Relaxed structures from a DFT study of interstitial H in ZnTe (F-43m)

They can include metastable forms and reference structures, such as a clean host or a free molecule. Learned potentials proposed many of the starting structures, and made any amorphous part.

A periodic cell (HTe108Zn108, charge -1), relaxed in HSE06:
217
Lattice="0 0 18.3418 0 18.3418 0 -18.3418 0 0" pbc="T T T"
Zn -15.266 3.037 -0.001
Zn -9.176 3.054 -0.001
Zn -3.043 3.069 0.014
Zn -12.227 6.116 -0.002
Zn -9.162 9.169 0.003
Zn -12.229 12.226 0.005
Zn -15.274 15.295 0.006
Zn -3.054 15.28 0.003
Zn -2.568 8.728 0.489
Te -16.813 1.529 1.53
Te -10.7 1.524 1.528
Te -4.586 1.529 1.527
Te -13.746 4.576 1.528
Te -7.654 4.575 1.529
Te -1.529 4.609 1.528
Te -16.733 7.592 1.466
Te -10.7 7.643 1.529
H -1.541 7.76 1.516
Te -13.76 10.717 1.54
Te -7.64 10.716 1.517
Te -1.526 10.923 1.531
Te -16.779 13.776 1.543
Te -10.699 13.759 1.528
Te -4.618 13.775 1.515
Te -13.747 16.823 1.532
Te -7.651 16.822 1.525
Te -1.528 16.817 1.529
Te -4.669 7.591 1.589
Zn -0.515 8.703 2.542
Zn -0.015 3.07 3.041
Zn -15.288 0.001 3.06
Zn -3.059 0 3.058
Zn -6.134 3.036 3.057
Zn -12.224 3.054 3.057
Zn -15.262 6.112 3.072
Zn -9.173 6.115 3.058
Zn -3.11 6.082 3.107
Zn -12.239 9.17 3.053
Zn -6.144 9.192 3.069
Zn -15.352 12.165 3.128
Zn -9.17 12.226 3.052
Zn -3.094 12.312 3.096
Zn -12.242 15.269 3.061
Zn -6.125 15.295 3.05
Zn -0.002 15.28 3.054
Zn -9.185 18.331 3.059
Te -16.923 10.58 4.475
Te -13.756 1.53 4.588
Te -7.659 1.512 4.591
Te -1.527 1.529 4.586
Te -4.621 4.529 4.62
Te -16.817 4.586 4.582
Te -10.702 4.586 4.589
Te -7.654 7.642 4.6
Te -13.762 7.658 4.6
Te -10.702 10.701 4.584
Te -4.589 10.709 4.588
Te -13.77 13.741 4.581
Te -7.646 13.76 4.585
Te -1.514 13.776 4.62
Te -16.81 16.812 4.588
Te -10.71 16.803 4.588
Te -4.587 16.813 4.588
Te -1.591 7.592 4.666
Zn -18.271 12.165 6.047
Zn -18.339 0.001 6.111
Zn -3.058 3.037 6.133
Zn -15.289 3.063 6.11
Zn -9.176 3.057 6.115
Zn -18.326 6.112 6.136
Zn -12.235 6.125 6.11
Zn -6.12 6.109 6.12
Zn -9.181 9.175 6.119
Zn -3.069 9.194 6.141
Zn -15.341 9.251 6.058
Zn -12.237 12.228 6.113
Zn -6.115 12.231 6.115
Zn -15.285 15.272 6.114
Zn -9.174 15.281 6.116
Zn -3.05 15.295 6.125
Zn -12.232 18.339 6.114
Zn -6.116 18.336 6.116
Te -16.811 1.53 7.643
Te -10.702 1.525 7.644
Te -13.757 4.588 7.642
Te -10.703 7.642 7.648
Te -16.798 7.658 7.637
Te -13.763 10.697 7.636
Te -7.645 10.702 7.645
Te -1.516 10.717 7.639
Te -16.817 13.741 7.628
Te -10.701 13.754 7.643
Te -4.585 13.76 7.646
Te -13.757 16.809 7.641
Te -7.645 16.809 7.646
Te -4.591 1.513 7.659
Te -7.651 4.581 7.651
Te -1.529 4.576 7.652
Te -4.599 7.643 7.653
Te -1.524 16.823 7.652
Zn -9.172 -0.002 9.172
Zn -12.231 3.058 9.167
Zn -6.116 3.056 9.175
Zn 0 3.054 9.175
Zn -15.288 6.125 9.164
Zn -9.175 6.116 9.174
Zn -3.058 6.116 9.172
Zn -12.234 9.178 9.164
Zn -6.119 9.174 9.18
Zn -0.004 9.17 9.16
Zn -15.286 12.228 9.162
Zn -9.173 12.228 9.173
Zn -3.052 12.225 9.169
Zn -18.338 15.269 9.156
Zn -12.229 15.282 9.17
Zn -6.115 15.281 9.175
Zn -15.285 18.339 9.167
Zn -3.06 18.331 9.185
Te -13.755 1.525 10.696
Te -7.643 1.524 10.703
Te -1.528 1.524 10.699
Te -16.809 4.586 10.696
Te -10.699 4.581 10.699
Te -4.589 4.586 10.701
Te -13.751 7.642 10.696
Te -7.648 7.642 10.702
Te -1.528 7.643 10.699
Te -16.815 10.701 10.696
Te -10.698 10.697 10.7
Te -4.584 10.7 10.702
Te -13.755 13.754 10.697
Te -7.642 13.753 10.703
Te -1.528 13.759 10.699
Te -16.811 16.803 10.689
Te -10.699 16.81 10.7
Te -4.587 16.802 10.711
Zn -12.227 -0.002 12.227
Zn -15.283 3.057 12.223
Zn -9.168 3.057 12.23
Zn -3.058 3.054 12.222
Zn -12.225 6.116 12.223
Zn -6.112 6.124 12.233
Zn 0.001 6.115 12.225
Zn -15.279 9.175 12.218
Zn -9.163 9.178 12.236
Zn -3.053 9.169 12.237
Zn -12.225 12.228 12.226
Zn -6.112 12.227 12.238
Zn -0.005 12.226 12.228
Zn -15.283 15.281 12.225
Zn -9.169 15.282 12.229
Zn -3.061 15.268 12.243
Zn -18.34 18.331 12.213
Zn -6.114 18.338 12.232
Te -16.807 1.512 13.74
Te -13.748 4.581 13.748
Te -1.528 4.575 13.745
Te -16.799 7.642 13.744
Te -1.532 16.822 13.748
Te -10.696 1.524 13.755
Te -4.588 1.53 13.756
Te -7.642 4.587 13.757
Te -10.696 7.642 13.751
Te -4.6 7.656 13.76
Te -13.754 10.702 13.754
Te -7.633 10.695 13.766
Te -1.54 10.716 13.759
Te -4.579 13.738 13.773
Te -16.813 13.76 13.753
Te -10.696 13.753 13.757
Te -13.753 16.809 13.754
Te -7.64 16.808 13.759
Zn -3.06 0.001 15.287
Zn 0.001 3.036 15.264
Zn -12.224 3.056 15.283
Zn -6.111 3.063 15.288
Zn -15.279 6.109 15.278
Zn -9.166 6.124 15.287
Zn -3.072 6.11 15.259
Zn -18.33 9.192 15.255
Zn -12.219 9.174 15.279
Zn -6.056 9.246 15.342
Zn -15.284 12.231 15.284
Zn -9.161 12.227 15.287
Zn -12.224 15.281 15.283
Zn -6.113 15.271 15.285
Zn -0.007 15.295 15.274
Zn -15.283 18.337 15.283
Zn -9.167 18.338 15.285
Zn -3.124 12.162 15.354
Te -1.467 7.591 16.73
Te -13.74 1.513 16.808
Te -7.643 1.53 16.811
Te -1.53 1.529 16.813
Te -16.779 4.529 16.777
Te -10.697 4.586 16.809
Te -4.583 4.587 16.816
Te -13.746 7.643 16.8
Te -7.639 7.656 16.798
Te -16.811 10.709 16.81
Te -10.697 10.7 16.815
Te -7.626 13.738 16.819
Te -13.753 13.76 16.813
Te -1.542 13.775 16.781
Te -16.811 16.813 16.811
Te -10.688 16.802 16.812
Te -4.588 16.812 16.811
Te -4.472 10.575 16.927
Zn -6.111 0.001 18.338
Zn 0.001 0 18.34
Zn -18.291 6.082 18.289
Zn -6.14 6.11 18.326
Zn -15.257 9.194 18.33
Zn -6.045 12.162 18.275
Zn -18.303 12.312 18.304
Zn -9.155 15.268 18.338
Zn -12.214 18.331 18.339

A periodic cell (HTe108Zn108, charge +1), relaxed in HSE06:
217
Lattice="0 0 18.3418 0 18.3418 0 -18.3418 0 0" pbc="T T T"
Zn -6.135 -0.002 0.001
Zn -9.172 3.063 -0.001
Zn -3.065 3.096 0.025
Zn -6.119 6.119 -0.001
Zn -15.28 9.171 -0.001
Zn -12.224 12.224 0
Zn -0.002 12.208 0.001
Zn -15.246 15.278 0.025
H -0.811 17.549 0.789
Te -10.696 1.532 1.528
Te -4.597 1.538 1.52
Te -13.735 4.607 1.536
Te -7.645 4.59 1.527
Te -1.528 4.61 1.527
Te -16.81 7.646 1.529
Te -10.697 7.645 1.531
Te -4.589 7.645 1.528
Te -13.752 10.697 1.527
Te -7.655 10.687 1.533
Te -1.53 10.693 1.53
Te -16.803 13.745 1.52
Te -4.626 13.716 1.547
Te -10.697 13.753 1.528
Te -13.731 16.814 1.528
Te -7.649 16.812 1.53
Te -16.762 1.579 1.563
Te -1.761 16.581 1.761
Zn -9.175 0.003 3.061
Zn -12.221 3.058 3.059
Zn -6.127 3.071 3.064
Zn -0.026 3.095 3.063
Zn -15.284 6.122 3.059
Zn -9.174 6.116 3.059
Zn -3.067 6.129 3.067
Zn -18.34 9.168 3.061
Zn -12.227 9.169 3.059
Zn -6.121 9.165 3.06
Zn -15.271 12.215 3.064
Zn -9.178 12.221 3.06
Zn -3.064 12.198 3.063
Zn -12.213 15.275 3.067
Zn -6.145 15.279 3.063
Zn -15.246 18.316 3.063
Zn -3.173 0.085 3.171
Zn -18.255 15.173 3.169
Te -13.754 1.53 4.587
Te -7.645 1.531 4.586
Te -1.521 1.537 4.596
Te -16.812 4.587 4.587
Te -10.699 4.586 4.587
Te -4.587 4.588 4.586
Te -13.756 7.643 4.588
Te -7.646 7.639 4.589
Te -1.528 7.645 4.589
Te -16.811 10.697 4.586
Te -10.703 10.696 4.589
Te -4.594 10.689 4.594
Te -7.653 13.748 4.594
Te -1.547 13.719 4.623
Te -13.754 13.755 4.587
Te -16.803 16.821 4.597
Te -10.697 16.814 4.589
Te -4.626 16.795 4.625
Zn -12.224 0 6.118
Zn -6.145 0.012 6.144
Zn -0.002 -0.002 6.134
Zn -15.285 3.058 6.117
Zn -9.173 3.061 6.117
Zn -3.065 3.071 6.126
Zn -12.227 6.115 6.115
Zn -6.119 6.115 6.118
Zn 0 6.118 6.118
Zn -15.282 9.169 6.117
Zn -9.174 9.169 6.117
Zn -3.06 9.165 6.121
Zn -18.331 12.199 6.143
Zn -12.227 12.223 6.119
Zn -6.12 12.222 6.12
Zn -15.271 15.277 6.127
Zn -9.178 15.282 6.121
Zn -3.064 15.279 6.144
Te -16.813 1.529 7.644
Te -10.699 1.53 7.643
Te -4.587 1.531 7.645
Te -13.757 4.586 7.64
Te -7.644 4.585 7.644
Te -1.527 4.589 7.645
Te -16.812 7.642 7.643
Te -10.701 7.641 7.644
Te -4.589 7.639 7.645
Te -13.757 10.698 7.644
Te -7.646 10.696 7.646
Te -16.811 13.755 7.645
Te -10.703 13.753 7.646
Te -13.752 16.815 7.645
Te -1.53 16.812 7.649
Te -1.533 10.688 7.654
Te -4.594 13.748 7.653
Te -7.655 16.808 7.655
Zn -15.28 0.001 9.171
Zn -9.177 0.004 9.176
Zn -3.062 0.003 9.174
Zn -12.226 3.061 9.169
Zn -6.118 3.061 9.173
Zn 0 3.062 9.171
Zn -15.281 6.116 9.169
Zn -9.172 6.115 9.171
Zn -3.06 6.116 9.173
Zn -18.338 9.166 9.175
Zn -12.227 9.17 9.172
Zn -6.117 9.169 9.173
Zn -15.282 12.225 9.173
Zn -9.174 12.225 9.173
Zn -3.06 12.221 9.177
Zn -18.34 15.281 9.174
Zn -12.227 15.282 9.173
Zn -6.121 15.282 9.177
Te -13.754 1.531 10.696
Te -7.643 1.53 10.699
Te -1.529 1.532 10.696
Te -16.811 4.588 10.696
Te -10.699 4.586 10.699
Te -4.588 4.586 10.699
Te -13.756 7.643 10.699
Te -7.644 7.641 10.7
Te -1.531 7.645 10.697
Te -16.812 10.699 10.699
Te -10.701 10.698 10.701
Te -4.589 10.696 10.702
Te -13.756 13.754 10.699
Te -7.646 13.753 10.702
Te -1.528 13.753 10.697
Te -16.81 16.813 10.696
Te -10.697 16.811 10.697
Te -4.589 16.814 10.697
Zn -18.333 0.01 12.211
Zn -12.215 0.008 12.214
Zn -6.118 0.001 12.223
Zn -15.277 3.066 12.219
Zn -9.17 3.061 12.225
Zn -3.06 3.058 12.22
Zn -18.334 6.128 12.214
Zn -12.225 6.118 12.224
Zn -6.116 6.115 12.226
Zn -15.281 9.173 12.226
Zn -9.172 9.17 12.227
Zn -3.06 9.169 12.226
Zn -12.227 12.227 12.227
Zn -6.119 12.223 12.227
Zn 0 12.224 12.223
Zn -15.284 15.283 12.22
Zn -9.174 15.282 12.226
Zn -3.067 15.275 12.213
Te -16.809 1.533 13.749
Te -1.537 4.608 13.734
Te -13.735 16.805 13.735
Te -1.528 16.814 13.731
Te -10.696 1.531 13.754
Te -4.587 1.531 13.754
Te -13.754 4.589 13.753
Te -7.641 4.586 13.756
Te -16.811 7.646 13.754
Te -10.699 7.643 13.756
Te -4.588 7.643 13.755
Te -13.757 10.702 13.756
Te -7.644 10.698 13.756
Te -1.527 10.697 13.752
Te -16.812 13.755 13.755
Te -10.699 13.754 13.756
Te -4.587 13.755 13.754
Te -7.645 16.815 13.752
Zn -15.235 0.011 15.235
Zn -18.331 3.107 15.235
Zn -0.026 15.279 15.247
Zn -3.064 18.316 15.246
Zn -9.172 0.001 15.279
Zn -12.22 3.066 15.276
Zn -6.118 3.058 15.284
Zn -15.277 6.123 15.276
Zn -9.17 6.116 15.28
Zn -3.06 6.122 15.283
Zn -12.226 9.173 15.28
Zn -6.118 9.169 15.281
Zn 0 9.171 15.279
Zn -15.285 12.225 15.284
Zn -9.173 12.225 15.281
Zn -3.065 12.216 15.271
Zn -12.221 15.283 15.283
Zn -6.127 15.278 15.27
Te -13.749 1.533 16.808
Te -7.645 1.53 16.812
Te -1.563 1.58 16.762
Te -16.809 4.592 16.808
Te -10.696 4.588 16.811
Te -4.587 4.588 16.811
Te -13.754 7.646 16.811
Te -7.643 7.643 16.811
Te -1.529 7.646 16.81
Te -16.813 10.698 16.812
Te -10.699 10.699 16.811
Te -4.587 10.697 16.811
Te -1.521 13.746 16.804
Te -13.754 13.755 16.812
Te -7.645 13.755 16.811
Te -16.762 16.779 16.763
Te -10.696 16.813 16.81
Te -4.597 16.821 16.804
Zn -17.938 0.404 17.938
Zn -12.212 0.01 18.332
Zn -15.235 3.107 18.331
Zn -18.333 6.131 18.332
Zn -12.215 6.128 18.334
Zn -9.177 9.166 18.338
Zn -3.062 9.168 18.339
Zn -6.145 12.197 18.33
Zn -3.173 15.17 18.257
Zn -9.175 15.281 18.339

A periodic cell (HTe108Zn108, net moment 1 μB), relaxed in HSE06:
217
Lattice="0 0 18.3418 0 18.3418 0 -18.3418 0 0" pbc="T T T"
Zn -0.004 12.229 0.003
Zn -6.114 18.338 0.003
H -0.731 17.587 0.755
Te -10.695 1.531 1.526
Te -4.578 1.531 1.522
Te -16.738 1.604 1.52
Te -13.724 4.617 1.531
Te -7.641 4.587 1.527
Te -1.523 4.596 1.522
Te -16.811 7.647 1.526
Te -10.698 7.644 1.533
Te -4.585 7.643 1.527
Te -13.755 10.702 1.527
Te -7.671 10.671 1.538
Te -1.531 10.701 1.53
Te -4.658 13.683 1.541
Te -16.812 13.766 1.521
Te -10.698 13.756 1.527
Te -13.746 16.819 1.522
Te -7.641 16.811 1.531
Te -1.891 16.454 1.887
Zn -15.277 0.008 3.038
Zn -18.335 3.066 3.038
Zn -9.169 0.002 3.057
Zn -12.224 3.058 3.056
Zn -6.111 3.058 3.052
Zn -15.284 6.118 3.055
Zn -9.171 6.112 3.056
Zn -3.056 6.117 3.055
Zn -12.231 9.172 3.056
Zn -6.119 9.161 3.06
Zn 0.001 9.173 3.057
Zn -15.286 12.232 3.051
Zn -9.181 12.223 3.06
Zn -3.068 12.213 3.068
Zn -12.226 15.286 3.055
Zn -6.129 15.274 3.067
Zn -3.161 0.029 3.159
Zn -18.317 15.182 3.159
Te -13.754 1.528 4.584
Te -7.643 1.532 4.586
Te -1.521 1.531 4.576
Te -16.813 4.588 4.584
Te -10.699 4.586 4.586
Te -4.583 4.585 4.582
Te -13.755 7.643 4.586
Te -7.646 7.635 4.59
Te -1.527 7.643 4.585
Te -16.81 10.698 4.586
Te -10.706 10.696 4.59
Te -4.596 10.685 4.595
Te -7.657 13.746 4.595
Te -13.757 13.759 4.582
Te -16.812 16.82 4.576
Te -10.698 16.814 4.585
Te -1.541 13.682 4.659
Te -4.658 16.8 4.658
Zn -12.226 0.002 6.113
Zn -15.285 3.057 6.109
Zn -9.171 3.06 6.111
Zn -3.052 3.057 6.109
Zn -12.227 6.115 6.111
Zn -6.115 6.108 6.114
Zn 0.002 6.116 6.113
Zn -15.282 9.171 6.111
Zn -9.173 9.169 6.114
Zn -3.061 9.161 6.119
Zn -12.234 12.227 6.114
Zn -6.12 12.222 6.119
Zn -15.286 15.29 6.109
Zn -9.181 15.281 6.118
Zn -3.068 15.274 6.128
Zn -0.004 18.338 6.112
Zn -6.163 0.005 6.162
Zn -18.336 12.178 6.163
Te -16.814 1.528 7.637
Te -10.698 1.531 7.64
Te -4.586 1.532 7.642
Te -13.755 4.586 7.637
Te -7.643 4.583 7.643
Te -1.527 4.586 7.64
Te -16.811 7.644 7.64
Te -10.7 7.641 7.642
Te -4.59 7.635 7.645
Te -13.758 10.699 7.642
Te -7.647 10.694 7.647
Te -16.81 13.756 7.643
Te -10.706 13.752 7.645
Te -13.755 16.814 7.639
Te -1.531 16.811 7.64
Te -1.538 10.67 7.671
Te -4.596 13.746 7.657
Te -7.671 16.803 7.67
Zn -15.283 0.003 9.166
Zn -9.183 0.006 9.182
Zn -3.058 0.002 9.168
Zn -18.34 3.059 9.166
Zn -12.224 3.062 9.163
Zn -6.111 3.06 9.17
Zn -15.28 6.118 9.163
Zn -9.169 6.115 9.169
Zn -3.057 6.111 9.17
Zn -18.335 9.159 9.182
Zn -12.227 9.173 9.168
Zn -6.115 9.169 9.173
Zn -15.282 12.23 9.17
Zn -9.173 12.227 9.172
Zn -3.061 12.223 9.18
Zn -12.231 15.285 9.169
Zn -6.119 15.281 9.18
Zn 0.001 15.284 9.168
Te -13.75 1.533 10.689
Te -7.64 1.531 10.697
Te -1.527 1.531 10.695
Te -16.809 4.592 10.689
Te -10.696 4.587 10.696
Te -4.585 4.586 10.699
Te -13.754 7.645 10.696
Te -7.643 7.641 10.7
Te -1.533 7.643 10.698
Te -16.811 10.702 10.697
Te -10.7 10.699 10.7
Te -4.59 10.696 10.706
Te -13.755 13.756 10.698
Te -7.646 13.752 10.706
Te -1.527 13.756 10.698
Te -16.811 16.815 10.694
Te -10.698 16.809 10.697
Te -4.585 16.814 10.698
Zn -18.333 0.009 12.22
Zn -12.211 0.009 12.21
Zn -6.113 0.002 12.225
Zn -15.274 3.068 12.212
Zn -9.164 3.062 12.223
Zn -3.056 3.057 12.224
Zn -18.332 6.13 12.211
Zn -12.222 6.12 12.222
Zn -6.112 6.115 12.226
Zn -15.28 9.178 12.223
Zn -9.169 9.173 12.226
Zn -3.057 9.171 12.23
Zn -12.227 12.23 12.226
Zn -6.115 12.227 12.233
Zn 0.002 12.229 12.225
Zn -15.284 15.286 12.223
Zn -9.171 15.285 12.23
Zn -3.056 15.286 12.224
Te -16.799 1.542 13.738
Te -10.689 1.533 13.749
Te -13.749 4.593 13.749
Te -1.531 4.615 13.726
Te -16.809 7.652 13.749
Te -13.725 16.81 13.724
Te -1.523 16.819 13.745
Te -4.584 1.528 13.754
Te -7.637 4.586 13.755
Te -10.696 7.645 13.754
Te -4.585 7.642 13.755
Te -13.755 10.705 13.755
Te -7.643 10.699 13.758
Te -1.528 10.701 13.755
Te -16.813 13.758 13.753
Te -10.699 13.756 13.755
Te -4.583 13.759 13.757
Te -7.641 16.814 13.754
Zn -15.23 0.017 15.229
Zn -18.325 3.109 15.232
Zn -9.167 0.002 15.282
Zn -3.039 0.007 15.277
Zn -12.213 3.068 15.273
Zn -6.11 3.057 15.284
Zn -15.274 6.129 15.273
Zn -9.164 6.118 15.279
Zn -3.056 6.117 15.284
Zn -18.34 9.175 15.282
Zn -12.224 9.178 15.279
Zn -6.111 9.171 15.281
Zn -15.285 12.232 15.284
Zn -9.171 12.23 15.282
Zn -3.052 12.232 15.284
Zn -18.335 15.303 15.275
Zn -12.224 15.286 15.284
Zn -6.111 15.289 15.284
Te -1.52 1.599 16.742
Te -16.738 16.821 16.737
Te -13.738 1.543 16.798
Te -7.638 1.528 16.814
Te -16.799 4.603 16.799
Te -10.689 4.592 16.808
Te -4.584 4.587 16.813
Te -7.64 7.644 16.811
Te -1.527 7.646 16.81
Te -13.75 7.652 16.809
Te -16.814 10.704 16.814
Te -10.698 10.701 16.811
Te -4.586 10.699 16.809
Te -13.754 13.757 16.813
Te -7.643 13.755 16.809
Te -1.521 13.765 16.81
Te -10.695 16.815 16.81
Te -4.578 16.82 16.81
Zn -18.137 0.2 18.141
Zn -12.221 0.009 18.332
Zn -15.229 3.112 18.324
Zn -9.168 3.06 18.339
Zn -3.039 3.065 18.335
Zn -18.333 6.121 18.332
Zn -12.211 6.131 18.332
Zn -6.113 6.116 18.339
Zn -15.283 9.175 18.339
Zn -9.182 9.159 18.335
Zn -3.058 9.173 18.34
Zn -12.226 12.228 18.339
Zn -6.163 12.179 18.336
Zn -3.161 15.182 18.312
Zn -15.277 15.303 18.334
Zn -9.169 15.284 18.34

A periodic cell (HTe108Zn108, net moment 1 μB), relaxed in HSE06:
217
Lattice="0 0 18.3418 0 18.3418 0 -18.3418 0 0" pbc="T T T"
Zn -15.279 3.046 -0.001
Zn -9.179 3.043 -0.001
Zn -3.057 3.052 0
Zn -12.229 6.107 -0.001
Zn -15.285 9.165 0
Zn -9.174 9.163 0.002
Zn -12.228 12.222 0
Zn -6.081 12.19 -0.001
Zn -15.276 15.288 -0.001
Zn -9.158 15.266 -0.001
Zn -3.054 15.283 0.002
Zn -6.113 18.336 0
Zn 0.001 18.338 -0.001
Zn -2.949 9.058 0.107
H -1.909 8.013 1.147
Te -16.816 1.527 1.528
Te -10.704 1.52 1.531
Te -4.585 1.523 1.528
Te -13.76 4.583 1.528
Te -7.655 4.565 1.534
Te -1.536 4.594 1.52
Te -16.827 7.645 1.52
Te -10.701 7.635 1.53
Te -13.756 10.694 1.528
Te -7.65 10.699 1.529
Te -16.798 13.764 1.534
Te -10.701 13.753 1.528
Te -4.59 13.759 1.529
Te -13.753 16.813 1.531
Te -7.644 16.81 1.528
Te -1.526 16.81 1.53
Te -4.666 7.609 1.556
Te -1.501 10.775 1.556
Zn -0.008 3.062 3.048
Zn -15.295 6.117 3.048
Zn -15.287 -0.001 3.056
Zn -6.114 3.047 3.062
Zn -12.232 3.054 3.056
Zn -9.176 6.107 3.059
Zn -3.077 6.113 3.052
Zn -12.229 9.166 3.058
Zn -6.149 9.181 3.082
Zn -0.005 9.186 3.052
Zn -15.28 12.223 3.062
Zn -9.176 12.228 3.059
Zn -3.072 12.258 3.081
Zn -18.339 15.285 3.059
Zn -12.227 15.282 3.058
Zn -6.119 15.284 3.058
Zn -9.173 18.336 3.058
Zn -3.057 18.338 3.058
Te -13.758 1.525 4.586
Te -7.644 1.519 4.589
Te -1.528 1.527 4.583
Te -16.818 4.585 4.58
Te -10.702 4.577 4.588
Te -4.587 4.572 4.593
Te -13.76 7.637 4.583
Te -7.655 7.631 4.6
Te -1.536 7.645 4.571
Te -16.805 10.696 4.593
Te -10.7 10.694 4.587
Te -4.588 10.697 4.588
Te -13.752 13.752 4.589
Te -7.644 13.752 4.587
Te -1.522 13.764 4.6
Te -16.81 16.811 4.588
Te -10.699 16.808 4.588
Te -4.585 16.809 4.587
Zn 0 -0.001 6.111
Zn -9.172 3.05 6.115
Zn -3.058 3.046 6.119
Zn -15.289 3.056 6.109
Zn -12.232 6.109 6.111
Zn -6.114 6.103 6.118
Zn -0.008 6.117 6.103
Zn -15.279 9.167 6.119
Zn -9.179 9.167 6.122
Zn -3.057 9.165 6.113
Zn -18.336 12.223 6.118
Zn -12.226 12.223 6.117
Zn -6.116 12.225 6.117
Zn -15.283 15.281 6.115
Zn -9.171 15.28 6.118
Zn -3.058 15.288 6.122
Zn -12.229 18.338 6.114
Zn -6.114 18.334 6.117
Te -16.812 1.525 7.64
Te -10.699 1.521 7.644
Te -4.585 1.517 7.648
Te -13.758 4.579 7.64
Te -7.644 4.576 7.646
Te -1.528 4.583 7.638
Te -16.816 7.637 7.638
Te -10.704 7.634 7.645
Te -4.585 7.637 7.642
Te -13.75 10.694 7.648
Te -7.643 10.694 7.644
Te -1.528 10.694 7.642
Te -10.696 13.749 7.647
Te -16.809 13.752 7.646
Te -4.585 13.752 7.645
Te -13.754 16.808 7.644
Te -7.641 16.805 7.647
Te -1.525 16.813 7.645
Zn -6.114 3.048 9.173
Zn -12.229 3.051 9.169
Zn 0 3.054 9.166
Zn -15.287 6.109 9.166
Zn -9.173 6.107 9.171
Zn -3.057 6.107 9.169
Zn -12.221 9.167 9.177
Zn -6.113 9.166 9.171
Zn 0.001 9.166 9.169
Zn -15.281 12.223 9.173
Zn -9.168 12.222 9.177
Zn -3.057 12.222 9.171
Zn -12.226 15.279 9.172
Zn -6.113 15.276 9.177
Zn 0.002 15.282 9.171
Zn -15.284 18.338 9.169
Zn -9.17 18.334 9.172
Zn -3.058 18.33 9.177
Te -13.754 1.521 10.699
Te -7.641 1.518 10.702
Te -1.525 1.52 10.694
Te -16.81 4.577 10.696
Te -10.699 4.577 10.699
Te -4.585 4.578 10.698
Te -13.753 7.634 10.694
Te -7.644 7.637 10.697
Te -1.526 7.635 10.697
Te -16.811 10.694 10.698
Te -10.69 10.691 10.708
Te -4.584 10.693 10.699
Te -13.751 13.749 10.702
Te -7.637 13.745 10.708
Te -1.528 13.753 10.697
Te -16.81 16.808 10.699
Te -10.696 16.805 10.702
Te -4.582 16.798 10.708
Zn -15.283 3.05 12.226
Zn -9.171 3.048 12.227
Zn -3.058 3.043 12.219
Zn -18.34 6.107 12.222
Zn -12.227 6.107 12.225
Zn -6.119 6.107 12.222
Zn -15.276 9.167 12.219
Zn -9.158 9.166 12.24
Zn -3.054 9.163 12.224
Zn -18.34 12.228 12.222
Zn -12.221 12.222 12.23
Zn -6.108 12.217 12.238
Zn -15.281 15.28 12.227
Zn -9.167 15.276 12.231
Zn -3.057 15.266 12.241
Zn -12.226 18.334 12.228
Zn -6.113 18.33 12.23
Zn 0.002 18.336 12.225
Te -1.522 4.565 13.743
Te -16.798 7.631 13.743
Te -4.59 7.636 13.748
Te -1.528 10.699 13.748
Te -16.809 1.519 13.755
Te -10.696 1.518 13.758
Te -4.585 1.521 13.755
Te -13.752 4.576 13.755
Te -7.644 4.578 13.754
Te -10.701 7.637 13.754
Te -13.754 10.694 13.755
Te -7.621 10.684 13.777
Te -10.691 13.745 13.761
Te -4.575 13.73 13.777
Te -16.811 13.752 13.754
Te -13.751 16.805 13.758
Te -7.637 16.799 13.761
Te -1.528 16.81 13.754
Zn -3.073 6.084 15.249
Zn -18.316 9.181 15.249
Zn -18.336 3.047 15.284
Zn -12.226 3.048 15.284
Zn -6.116 3.048 15.282
Zn -15.28 6.103 15.284
Zn -9.176 6.107 15.279
Zn -12.228 9.166 15.285
Zn -6.081 9.166 15.317
Zn -15.281 12.225 15.282
Zn -9.16 12.217 15.29
Zn -3.057 12.19 15.317
Zn -18.34 15.284 15.279
Zn -12.221 15.276 15.285
Zn -6.108 15.269 15.29
Zn -15.281 18.334 15.284
Zn -9.168 18.33 15.285
Zn -3.057 18.336 15.285
Te -1.5 7.609 16.732
Te -13.75 1.517 16.813
Te -7.643 1.521 16.813
Te -1.528 1.523 16.813
Te -16.805 4.572 16.811
Te -10.7 4.578 16.813
Te -4.589 4.577 16.81
Te -13.756 7.637 16.813
Te -7.65 7.636 16.808
Te -16.81 10.697 16.81
Te -10.699 10.693 16.814
Te -7.621 13.73 16.823
Te -13.754 13.752 16.813
Te -1.528 13.759 16.808
Te -16.811 16.809 16.813
Te -10.69 16.798 16.816
Te -4.584 16.807 16.814
Te -4.515 10.623 16.883
Zn -6.149 6.084 18.326
Zn -0.004 6.113 18.321
Zn -18.317 12.258 18.326
Zn -12.221 18.33 18.34
